First-principles data

TbCoGa5 (P4/mmm); r2SCAN meta-GGA; states at the Fermi level per eV per atom of its element (Tb 5d): 0.29; states at the Fermi level per eV per atom of its element (Co 3d): 0.50; states at the Fermi level per eV per atom of its element (Ga 4s): 0.030; states at the Fermi level per eV per atom of its element (Ga 4p): 0.16
Mg2Pd2Sn (Immm); r2SCAN meta-GGA; reflectance (450 nm): 52 %; reflectance (550 nm): 51 %; reflectance (633 nm): 55 %; reflectance (650 nm): 56 %